First-principles data

According to r2SCAN meta-GGA, a neutral Pd vacancy in RhPd2Cu5 in I4/mmm (32-atom cell, from the pure elements) has a formation energy of 1.4 eV.

At the HSE06 hybrid DFT level, a neutral vacancy on the oxygen sublattice in BiPtRaO6 in P312, #149 (27-atom cell, from the pure elements) (remark: doubtful: it includes the strain energy of another functional's geometry) shows a formation energy of -0.4 eV.

At the r2SCAN meta-GGA level, a neutral Sn interstitial in SnZnO2 in P-1 (32-atom cell, from the pure elements) shows a formation energy of 1.9 eV.

At the r2SCAN+D3(BJ) level, a neutral Al-on-Ga antisite (4-fold site) in Ca2InGa3Al4 in P-4m2 (40-atom cell, from the pure elements) shows a formation energy of 0.2 eV.

At the DFT (PBEsol) level, a neutral vacancy on the strontium sublattice in SrFrF3 in Pm-3m, #221 (35-atom cell, from the pure elements) shows a formation energy of 13.3 eV.

According to rev-vdW-DF2, a neutral Sr-on-Ba antisite in BaSrSi in Pnma (24-atom cell, from the pure elements) (remark: doubtful: it includes the strain energy of another functional's geometry) has a formation energy of 0.1 eV.

According to r2SCAN meta-GGA, a neutral vacancy on the tellurium sublattice (site 2 of 5) in Cd3Mg2Te5 in Cm, #8 (30-atom cell, from the pure elements) has a formation energy of 3.5 eV.

According to r2SCAN meta-GGA, a neutral magnesium antisite on the scandium site in Sn2Pd4ScMg in R-3m, #166 (32-atom cell, from the pure elements) has a formation energy of 0.9 eV.

According to MACE-MPA-0 (machine-learned potential), a neutral Te vacancy (site 2 of 7) in HfZr3SeTe7 in Pm (24-atom cell, from the pure elements) (remark: doubtful: it includes the strain energy of another functional's geometry) has a formation energy of 2.3 eV.

According to r2SCAN meta-GGA, a neutral native cobalt interstitial in In2CoSc3 in P4/mmm, #123 (24-atom cell, from the pure elements) has a formation energy of 1.7 eV.

At the DFT (PBEsol) level, a neutral vacancy on the iodine sublattice in Rb3OI in P6_3/mmc, #194 (30-atom cell, from the pure elements) shows a formation energy of 3.6 eV.

At the r2SCAN meta-GGA level, a neutral Bi-on-Se antisite in Bi2Se3 in R-3c (30-atom cell, Se-rich) (remark: doubtful: it includes the strain energy of another functional's geometry) shows a formation energy of 2.9 eV.

According to r2SCAN meta-GGA, a neutral S vacancy (next to 4 Cd) in Cd7HgS2Se6 in P3m1 (32-atom cell, from the pure elements) has a formation energy of 3.2 eV.

At the optB88-vdW level, a neutral vacancy on the aluminum sublattice in AlBa2Te4 in P2_1/m, #11 (28-atom cell, from the pure elements) (remark: doubtful: it includes the strain energy of another functional's geometry) shows a formation energy of 3.4 eV.

According to PET-OMat-S (machine-learned potential), a neutral Y vacancy in YAuSi in P63mc (24-atom cell, from the pure elements) has a formation energy of 3.5 eV.

At the DFT (PBEsol) level, a neutral vacancy on the strontium sublattice (14-fold site) in Al6Sr5 in P-6m2, #187 (33-atom cell, Al-rich) shows a formation energy of 1.3 eV.

At the PET-OMat-S (machine-learned potential) level, a neutral vacancy on the nitrogen sublattice (next to 4 Hf and 2 Zr) in NbZrHf2N4 in P4/mmm, #123 (32-atom cell, from the pure elements) shows a formation energy of 3.5 eV.

According to MS-B86bl, a neutral native silicon interstitial in NbZrSi2As2 in P4mm, #99 (24-atom cell, from the pure elements) (remark: doubtful: it includes the strain energy of another functional's geometry) has a formation energy of 2.8 eV.

According to DFT-LDA, neutral interstitial hydrogen in TiNa4O4 in P-1, #2 (36-atom cell, from the pure elements) has a formation energy of 1.3 eV.

At the PET-OMat-S (machine-learned potential) level, a neutral Ge interstitial in MgLa2Ni4Ge3 in P-4m2 (30-atom cell, from the pure elements) (remark: doubtful: a label or description may not fit the structure that was computed) shows a formation energy of 1.0 eV.

At the PET-MAD-S 1.6 (machine-learned potential) level, a neutral vacancy on the cadmium sublattice (site 3 of 6) in Cd6Mg2S3Se5 in Cm, #8 (32-atom cell, from the pure elements) shows a formation energy of 3.9 eV.

At the r2SCAN meta-GGA level, a neutral iridium antisite on the yttrium site (5-fold site) in Ir3Y5 in Cc, #9 (32-atom cell, Y-rich) shows a formation energy of 3.8 eV.

According to r2SCAN+D3(BJ), a neutral sulfur antisite on the selenium site in PtCs2SSe in Imm2, #44 (35-atom cell, from the pure elements) (remark: doubtful: it includes the strain energy of another functional's geometry) has a formation energy of -0.2 eV.

According to r2SCAN meta-GGA, a neutral vacancy on the tantalum sublattice in Ru6NbTa in I4/mmm, #139 (32-atom cell, from the pure elements) has a formation energy of 4.5 eV.

At the DFT (PBEsol) level, a neutral platinum antisite on the chromium site in Pt9FeCr2 in P4/mmm, #123 (48-atom cell, from the pure elements) shows a formation energy of 0.9 eV.

According to HSE06 hybrid DFT, a neutral vacancy on the sulfur sublattice in Cd4SSe3 in C2/m, #12 (32-atom cell, from the pure elements) (remark: doubtful: it includes the strain energy of another functional's geometry) has a formation energy of 2.2 eV.

According to r2SCAN+SOC, a neutral vacancy on the strontium sublattice (site 2 of 3) in MgSr8Ba2 in P4/mmm, #123 (33-atom cell, from the pure elements) (remark: doubtful: it includes the strain energy of another functional's geometry) has a formation energy of 1.0 eV.

According to AM05, a neutral vacancy on the magnesium sublattice in Cu2AuMg in P4/mmm, #123 (32-atom cell, from the pure elements) (remark: doubtful: it includes the strain energy of another functional's geometry) has a formation energy of 2.3 eV.

According to vdW-DF-cx, a neutral vacancy on the nitrogen sublattice in Zr6C3N2 in C2/m, #12 (33-atom cell, from the pure elements) (remark: doubtful: it includes the strain energy of another functional's geometry) has a formation energy of 4.1 eV.

At the DFT (PBEsol) level, a neutral vacancy on the platinum sublattice (next to 4 Ni and 8 Pt) in NiPdPt6 in P4/mmm, #123 (32-atom cell, from the pure elements) shows a formation energy of 1.3 eV.

According to r2SCAN+rVV10, a neutral lead antisite on the tellurium site in Pb4SSe2Te in P2/m, #10 (32-atom cell, from the pure elements) has a formation energy of 2.6 eV.

According to SevenNet-0+D3(BJ) (machine-learned potential), a neutral vacancy on the magnesium sublattice (site 4 of 4) in ZnMg7O8 in P4/mmm, #123 (32-atom cell, from the pure elements) has a formation energy of 8.1 eV.